Computed values

CCr₂V in Cmcm, No. 63, (112) surface plane, no spin / r2SCAN meta-GGA / surface formation energy 3.3 J m-2
DyCu2Ge2 in I4/mmm, (112) surface / DFT (PBEsol) / surface formation energy 1.4 J m-2
Cd₄SeTe₃ in Pmm2, No. 25, (100) surface plane / r2SCAN meta-GGA / surface formation energy 0.3 J m-2
AlInN₂ in Pna2₁, No. 33, (210) surface plane / r2SCAN meta-GGA / surface formation energy 1.9 J m-2